DFT results

According to DFT-r2SCAN, Pd8TeSe2 (space group C2/m) has a mean Bader charge (Pd) of -0.02 e, a mean Bader charge (Te) of 0.39 e and a mean Bader charge (Se) of -0.13 e.
At the r2SCAN+rVV10 level, Ca2SnBi6 (space group C2/m) shows a mean Bader charge (Ca) of 1.35 e, a mean Bader charge (Sn) of -0.37 e and a mean Bader charge (Bi) of -0.39 e.
At the DFT-HSE06 level, RbPtAtO6 (space group P312) shows a calculated band gap of 2.11 eV.
At the DFT-r2SCAN level, Ge2TaNbS4 (space group P-6m2) shows a nearest neighbours (Nb–S) of 2.46 Å, a nearest neighbours (Ta–S) of 2.46 Å and a nearest neighbours (Ge–S) of 2.59 Å.
At the DFT-r2SCAN level, BaPdZn2Ga (space group Imm2) shows a volume of 21.7 Å³/atom.
At the r2SCAN+rVV10 level, Ag2PTeSe4 (space group P1) shows a volume of 24.8 Å³/atom.
According to r2SCAN+rVV10, RbSb2Cl7 (space group P-1) has a mean Bader charge (Rb) of 0.89 e, a mean Bader charge (Sb) of 1.70 e and a mean Bader charge (Cl) of -0.61 e.
At the DFT-r2SCAN level, ScTiIn2 (space group P4/mmm) shows a resistivity times mean free path along worst axis of 74.8 ×10⁻¹⁶ Ω m².
According to DFT-r2SCAN, CaLu2O4 (space group Cmcm) has an electron density of states mass of 0.80 m_e, an effective density of conduction states at 300 K of 1.8e+19 per cm³, a distance to the next conduction band of 0.25 eV, a hole mass of 1.8 m_e, a hole density of states mass of 3.6 m_e and an effective density of valence states at 300 K of 1.7e+20 per cm³.
At the DFT-r2SCAN level, V3Ga (space group Fm-3m) shows a nearest neighbours (V–Ga) of 2.63 Å and a nearest neighbours (V–V) of 2.63 Å.
According to DFT-HSE06, Ba3CaMo2O9 (space group C2) has a calculated least direct gap of 1.37 eV.
According to DFT-r2SCAN, Ti8FeRh3 (space group P4/mmm) has a calculated band gap of 0.00 eV.
According to DFT-r2SCAN, Ba2YB18 (space group P4/mmm) has a mean Bader charge (Ba) of 1.40 e, a mean Bader charge (Y) of 1.99 e and a mean Bader charge (B) of -0.27 e.
According to DFT-r2SCAN, Ni5Au (space group Cmmm) has a net magnetic moment of 0.62 μB/atom.
According to DFT-r2SCAN, Hf4PS5 (space group C2/m) has a resistivity times mean free path along worst axis of 74.8 ×10⁻¹⁶ Ω m².
At the DFT-r2SCAN level, Ho2Al3Si2 (space group C2/m) shows an interband ε2 (0.5 eV) of 34, an interband ε2 (0.75 eV) of 33, an interband ε2 (1 eV) of 32, an interband ε2 (1.25 eV) of 30, an interband ε2 (1.5 eV) of 29 and an interband ε2 (2 eV) of 28.